Computed values

| compound | symmetry | system | method | remark | isotropic ⁷³Ge hyperfine coupling a [MHz] | axial ⁷³Ge hyperfine coupling b (A∥ = a + 2b) [MHz] |
|---|---|---|---|---|---|---|
| rutile germanium oxide | P4$_2$/mnm | defect pair of a N-for-O substitution and a N-for-O substitution, charge +1, spin 1/2, about C1 symmetry, nucleus: Ge with 5 O at 1.87 to 1.89 Å and 1 N at 2.08 Å, 3.11 Å from the atom with the most spin | HSE06 | this charge is never the stable one; the isotropic part lacks core polarization | -22.3 | -1.87 |
| diamond-cubic germanium | Fd$\bar{3}$m | Mn at a substitutional site, at the measured lattice, charge -1, spin 2, about Cs symmetry, nucleus: Ge with 3 Ge at 2.43 to 2.45 Å and 1 Mn at 2.50 Å, 2.5 Å from the atom with the most spin | r²SCAN on HSE06 geometries | the isotropic part lacks core polarization | 10.8 | 2.42 |
| zinc-blende SiGe | F-43m | Sn on Ge's site next to a vacancy of Si, an ordered alloy, charge +1, spin 1/2, about Cs symmetry, nucleus: Ge with 3 Si at 2.40 to 2.43 Å, with the most spin | r²SCAN on HSE06 geometries | sensitive to the k-mesh; the isotropic part lacks core polarization | -105 | -13.5 |